DFT results

When a tantalum dopant on a carbon site in 4H-SiC in P6₃mc, hexagonal (polytype 4H, site C(k), defect charge +1, Ta off-site after relaxation, defect density 1e20 cm^-3, scattering by free carriers excluded, direction-averaged) is calculated with HSE06 (partly with r2SCAN force constants) + T-matrix and Boltzmann transport (remark: the same calculation in r2SCAN missed its lab check on dopants that give free carriers; the defect's scattering is probably a little low; from a small supercell, whose images affect the defect strongly), the lattice thermal conductivity at 300 K (with only the defect's force-constant change) is 204 W/(m K). When a substitutional nitrogen atom in C in Fd-3m, cubic (net charge +1 per defect, number density 1 x 10^20/cm^3, scattering by free charge carriers excluded) is calculated with r2SCAN + T-matrix and Boltzmann transport (remark: this method missed its lab check on dopants that give free carriers), the lattice thermal conductivity at 300 K (free paths limited by boundaries to 20 nm) is 74.6 W/(m K), the lattice thermal conductivity at 300 K (free paths limited by boundaries to 100 nm) is 280 W/(m K) and the lattice thermal conductivity at 300 K (free paths limited by boundaries to 1000 nm) is 951 W/(m K). When Hf on B's site in cubic BAs in F-43m (charge +1, Hf relaxed off the site, no free-carrier scattering, 1e20 defects/cm³) is calculated with HSE06 (partly with r2SCAN force constants) + T-matrix and Boltzmann transport (remark: the same calculation in r2SCAN missed its lab check on dopants that give free carriers; from a small supercell, whose images affect the defect strongly), the lattice thermal conductivity at 300 K (with only the defect's mass change) is 127 W/(m K) and the lattice thermal conductivity at 300 K (with only the defect's force-constant change) is 118 W/(m K). We ran r2SCAN + T-matrix and Boltzmann transport on a chlorine dopant on an arsenic site in GaAs (net charge +2 per defect, number density 1 x 10^20/cm^3, scattering by free charge carriers excluded) (remark: this method missed its lab check on dopants that give free carriers; the defect's scattering is probably a little low; rough, as a distortion around the defect is nearly unstable) and found that its lattice thermal conductivity at 300 K (with only the defect's force-constant change) is 20.9 W/(m K). When a lead dopant on an aluminum site in AlN (net charge -1 per defect, number density 1 x 10^20/cm^3, scattering by free charge carriers excluded) is calculated with PBEsol (partly with r2SCAN force constants) + T-matrix and Boltzmann transport (remark: the same calculation in r2SCAN missed its lab check on dopants that give free carriers; the defect's scattering is probably a little low), the lattice thermal conductivity at 300 K (perpendicular to c) is 82.2 W/(m K) and the lattice thermal conductivity at 300 K (along c) is 89.9 W/(m K). We ran r2SCAN + T-matrix and Boltzmann transport on the silicon interstitial in InP (net charge +2 per defect, number density 1 x 10^20/cm^3, scattering by free charge carriers excluded) (remark: this method missed its lab check on dopants that give free carriers; the defect's scattering is probably a little low) and found that its lattice thermal conductivity at 300 K (with only the defect's force-constant change, as if it had no mass) is 26.8 W/(m K). When an antimony dopant on a boron site in zincblende BP (charge state +1, 1 unpaired electron, free-carrier scattering neglected, defect concentration 1 × 10²⁰ cm⁻³) is calculated with PBEsol (partly with r2SCAN force constants) + T-matrix and Boltzmann transport (remark: the same calculation in r2SCAN missed its lab check on dopants that give free carriers; leaves out scattering by the defect's spin or reorientation; from a small supercell, whose images affect the defect strongly), the lattice thermal conductivity at 300 K (with only the defect's mass change) is 138 W/(m K) and the lattice thermal conductivity at 300 K (with only the defect's force-constant change) is 194 W/(m K). We ran PBEsol (partly with r2SCAN force constants) + T-matrix and Boltzmann transport on a palladium dopant on an aluminum site in alpha-Al₂O₃ in R-3c, rhombohedral (defects of charge +1, no scattering by free electrons or holes, mean over crystal directions) (remark: the same calculation in r2SCAN missed its lab check on dopants that give free carriers; the defect's scattering is probably a little low) and found that its lattice thermal conductivity at 300 K (1e17 defects/cm³) is 36.5 W/(m K), its lattice thermal conductivity at 300 K (1e18 defects/cm³) is 36.3 W/(m K), its lattice thermal conductivity at 300 K (1e19 defects/cm³) is 35.3 W/(m K), its lattice thermal conductivity at 300 K (1e20 defects/cm³) is 29.0 W/(m K) and its lattice thermal conductivity at 300 K (1e21 defects/cm³) is 15.3 W/(m K).